Simulation summary

* W monomer on Mo(110) with a quarter of the first-layer atoms replaced by Sn: r²SCAN+rVV10 (remark: the added element's arrangement is assumed) energy change on exchange with a surface atom -2.075 eV
* lone ruthenium adatom on a pseudomorphic Zn monolayer film on Cu(100): r²SCAN+rVV10 (remark: the adatom is metastable, as it's lower once it enters or rearranges the surface; the adatom is partly embedded, or the surface buckles under it; probably depends on the cell's size; functionals disagree on its spin; the added element's arrangement is assumed) energy change on exchange with a surface atom -1.052 eV